HSE06 predicts that Re<sub>2</sub>CoSn<sub>3</sub> in No. 65 has a density of states within about 0.4 eV of the Fermi level of 0.406 states/eV per atom.
Experimentally, Ga0.6Al0.4Sb (alloy, F-43m) has a band gap of 1.16 eV (300 K, cast ingot, p-type 8.6e17 to 2.8e18 cm-3, optical). HSE06 predicts that ordered Ga<sub>0.6</sub>Al<sub>0.4</sub>Sb in No. 44 has a theoretical smallest direct gap of 1.257 eV.
r2SCAN predicts that Ta<sub>3</sub>In in No. 123 (+1.6% uniaxial strain along [001]) has a theoretical band gap of 0.00 eV.
PBEsol gives Ca<sub>2</sub>AgGaTe<sub>4</sub> in No. 121 a theoretical smallest direct gap of 1.297 eV.
PET-OMat-S (machine-learned potential) predicts that LiCa<sub>2</sub>La<sub>3</sub>Co<sub>3</sub>Cu<sub>3</sub> in No. 5 has a volume of 21.7 Å³ per atom.
AM05 predicts that Y<sub>2</sub>NBi in No. 129 (+2% biaxial strain in the (110) plane, other dimensions held) has a density of states within about 0.2 eV of the Fermi level of 0.108 states/eV per atom, an energy relative to the unstrained cell of 10.23 meV/atom and a mean in-plane stress, positive in tension of 3.413 GPa.
GFN1-xTB (tight binding) predicts that Pb4SSe2Te in R3m (at 4 GPa) (remark: without LO-TO splitting) has a top optical phonon of 277 cm⁻¹.
HSE06 gives LuAl<sub>2</sub>GaN<sub>4</sub> in No. 25 a theoretical band gap of 3.41 eV.